First-principles data

1. rhombohedral Na2ScO6I(11-20) surface (R-3, No. 148), 11.0 Å film: HISS calculated bandgap 3.08 eV
2. tetragonal BaYIn2 (P4/mmm, No. 123), Sr_Ba defect, 1 in 8: HISS density of states N(E) averaged over approximately E_F ± 0.4 eV 0.508 states/eV per atom
3. ZrPt4Pd (Cmcm), (010) surface, 17.8 Å film: r2SCAN surface energy γ 2.33 J/m²
4. trigonal In2NP (P3m1, No. 156): r2SCAN lattice parameter a 3.852 Å, c lattice constant 12.65 Å
5. tetragonal Co2NiAg (P4/mmm, No. 123), Al_Ni defect, 1 in 8: PBEsol (remark: doubtful) substitution energy -1.04 eV
6. orthorhombic Rb2PdSe2 (Immm, No. 71): HSE06 V/N 29.8 Å^3/atom
7. trigonal AlSiP (P3m1, No. 156), Ga_Al defect (next to 3 P and 1 Si), 1 in 18: r2SCAN substitution energy 0.29 eV
8. rhombohedral Mg4PdAu2(0001) surface (R-3m, No. 166), 14.6 Å film: r2SCAN+SOC density of states N(E) averaged over approximately E_F ± 0.2 eV 0.345 states/eV per atom
9. trigonal Nb3Mo3CN5 (P3m1, No. 156), neutral V_Nb defect (site 3 of 3), 48-atom cell: MS-B86bl density of states N(E) averaged over approximately E_F ± 0.4 eV 0.440 states/eV per atom
10. CrRu3 (Imm2), (100) surface, 6.7 Å film: PBEsol (remark: doubtful) E_vac − E_F 4.40 eV
11. Cs2KRhF6 (Fm-3m), (110) surface, 12.7 Å film: r2SCAN valence band maximum below the vacuum level 4.83 eV
12. Ba2PdAu3Zn4 (P-4m2), Ga substituting for Au (4-fold site), 1 in 12: MS1 (remark: doubtful: it includes the strain energy of another functional's geometry) substitution energy 0.54 eV
13. monoclinic Mg3Cd3S2Se4 (Cm, No. 8), neutral V_Mg defect (site 2 of 3), 36-atom cell: r2SCAN+rVV10 total spin moment per cell 2 μ_B, max. atomic spin moment m_s 0.321 μ_B
14. tetragonal Cs2ThI2Br4 (I4/mmm, No. 139): BEEF-vdW formation enthalpy -1.97 eV atom⁻¹
15. monoclinic ordered W0.5Mo0.5S1.5Se0.5 (C2/m, No. 12): HSEsol calculated minimum direct band gap 1.946 eV, harmonic average of the effective mass of holes over crystal directions 0.719 m_e
16. hexagonal La3MnGaS7 (P6_3, No. 173), neutral O_i defect, 24-atom cell: PBEsol+DMFT (remark: not the ground state) largest screened d-shell local moment in the paramagnetic phase 4.720 μ_B, maximum instantaneous local moment of a d shell 4.750 μ_B
17. orthorhombic MgCu2O3 (Pmmn, No. 59), N_O defect (4-fold site), 1 in 24: PBEsol substitution energy 3.53 eV
18. monoclinic TiPt4Ni3Si8 (Pm, No. 6): AM05 density of states N(E) averaged over approximately E_F ± 0.4 eV 0.428 states/eV per atom
19. tetragonal ScZr12Al3 (P4/mmm, No. 123): PBEsol density of states N(E) averaged over approximately E_F ± 0.4 eV 1.046 states/eV per atom
20. trigonal Ca9Sn3O2 (P-3m1, No. 164), Ga_Sn defect (site 2 of 2), 1 in 6: HSE12 (remark: doubtful: the k-mesh, or the interpolation on it, may be too coarse) calculated largest E_g near the Fermi energy 0.373 eV, calculated energy gap between occupied and unoccupied states 0.000 eV, total spin moment per cell 0.500 μ_B, max. atomic spin moment m_s 0.055 μ_B
21. Y2PdGa (P4/mmm), (110) surface, 7.4 Å film: r2SCAN+SOC calculated bandgap 0.00 eV
22. tetragonal PdCrO4 (I4_1md, No. 109), Mo_Cr defect, 1 in 4: r2SCAN lattice parameter a 6.386 Å, c lattice constant 6.063 Å, average bond length at the dopant site (6 nearest neighbors) 1.927 Å, per-atom volume change ΔV/V_0 3.060 %
23. tetragonal AgCdHgAlTe4 (I-4, No. 82): LDA ΔH_mix relative to AgHg2AlTe4 (I-42m) and AgCd2AlTe4 (I-42m) 0.669 meV per atom, Hill-averaged shear modulus G_H 15.62 GPa, Hill Young's modulus E_H 42.62 GPa, max. Γ phonon freq. (computed cell) 306.0 1/cm, polycrystalline Poisson's ratio ν (Hill average) 0.364, isotropic aggregate V_P 3.402 km s⁻¹
24. rhombohedral ordered LuMo0.5W0.5N3 (R3, No. 146): r2SCAN formation enthalpy -1.12 eV atom⁻¹
25. orthorhombic UFeSi(010) surface (Pnma, No. 62), 5.8 Å film: SOGGA density of states N(E) averaged over approximately E_F ± 0.2 eV 1.809 states/eV per atom
26. θ-alumina, neutral V_O defect (site 1 of 3), 30-atom cell: HSE06@PBE calculated largest E_g near the Fermi energy 4.778 eV, calculated energy gap between occupied and unoccupied states 4.778 eV; vs measured: undoped Al2O3 (θ, C2/m): band gap 7.4 eV
27. tetragonal Pd6CuIn (P4/mmm, No. 123), Zn_Pd defect (next to 2 Cu, 2 In and 8 Pd), 1 in 24: r2SCAN substitution energy -0.93 eV
28. Sn3Si5 (Pm), neutral Si vacancy (site 2 of 5), 32-atom cell, Sn-rich: HSE06 (remark: doubtful: it includes the strain energy of another functional's geometry) defect formation enthalpy ΔH_f 2.46 eV
29. orthorhombic beryllium silicon nitride(010) surface, 11.5 Å film: HSE12s E_vac − E_CBM 2.38 eV
30. rhombohedral PtAg2Cu4 (R3m, No. 160): PBEsol V/N 13.6 Å^3/atom
31. orthorhombic In5Al (Cmmm, No. 65), neutral V_In defect (site 1 of 3), 36-atom cell, Al-rich: PBEsol (remark: doubtful) defect formation enthalpy ΔH_f 0.16 eV
32. PdCu8, (100) film, about 12 Å thick ({110} on the underlying cubic axes), with Zn for the outermost Cu: PBEsol E_vac − E_F 4.12 eV